Calculated properties

formula  space group  system  functional  relative energy E_rel (reference: I-42d structure) [meV atom⁻¹]
CuInS2  P3m1  -  PET-MAD-S 1.6 (machine-learned potential)  78.85
ordered In0.5Al0.5N  P3m1, no. 156  -  DFT-PBE  86.52
GaAgS2  R3m, no. 160  -  PBE+D3(BJ)  111.0
chalcopyrite GaCuS2  -  started as Cc  PBE+U  0.000